r²SCAN run on InScCu2O2Te2 in P4mm, at 5 GPa (remark: without LO-TO splitting) finished: top zone-centre optical mode = 529 1/cm
PBEsol+D3(BJ) run on hexagonal TiSe (titanium(II) selenide) in P63/mmc, under uniaxial strain of +0.5% in the [0001] direction finished: frequency of the lowest Γ-point optical mode (negative values denote imaginary frequencies) = 183.9 1/cm
DD-r2SCANH run on tetragonal CsKPdH2 in I4mm finished: calculated lowest direct bandgap = 2.567 eV
HSE run on Be2SnGeP4 in I-4, -1.5% biaxial strain in the (001) plane, other dimensions held finished: nearest-neighbor distance averaged over all atoms = 2.211 angstrom, shortest bond length from Be to its first coordination sphere = 2.145 angstrom, longest Be bond length in the first coordination shell = 2.169 angstrom